We ran MS-B86bl on PdPtNi6B4 (space group Amm2) (remark: doubtful: it includes the strain energy of another functional's geometry) and found that its mixing enthalpy with respect to Fmm2 PdNi3B2 and Fmm2 PtNi3B2 is -0.667 meV/atom.